Computed values

## Rb₂Au₂Se₃S [Amm2]
mTASK results
remark: doubtful
hole mass (harmonic mean over directions): 3.667 m_e

## Na₃TaS₂Se₂ [Fmm2]
r2SCAN+rVV10 results
electron effective mass: 1.60 m_e

## NiCo [Pm3̄m]
GGA-PBEsol results
remark: without LO-TO splitting
highest zone-center phonon: 252 cm-1

## Sn₃TeSe₅ [P3m1]
HSE06+D3(BJ) results
density of states within about 0.2 eV of the Fermi level: 0.058 states/eV per atom

## RbKCa2As2 [P4mm]
GW (G₀W₀@HSE06) results
calculated smallest direct gap: 2.655 eV

## Ta2Ti3Mn [R-3m]
r2SCAN meta-GGA results
remark: without LO-TO splitting
highest zone-center phonon: 362 cm-1

## Pb2CdSnTe4 [R3m]
r2SCAN meta-GGA results
electron effective mass: 0.17 m_e

## Ti₆Hf₂NbIn₃ [Cmmm]
MACE-MPA-0 (machine-learned potential) results
volume: 19.3 Å³/atom

## SrBi₂ZrO₆ [R3]
SevenNet-0 (machine-learned potential) results
lowest optical phonon at the zone centre (negative if imaginary): 67.04 cm⁻¹

## MgCd₂Hg₂Se₅ [I4̄m2], -2.4% strain applied along the [110] axis
MACE-MPA-0 (machine-learned potential) results
volume: 29.9 Å³/atom

## Sr₃Ga₂SnSi [Imm2]
GGA-PBEsol results
lowest optical phonon at the zone centre (negative if imaginary): 57.23 cm⁻¹

## SrSnO3 [Imma], +0.75% shear strain between [010] and [100]
rigid-ion Morse (force field) results
energy relative to the unstrained cell: 0.191 meV/atom
shear stress: 0.629 GPa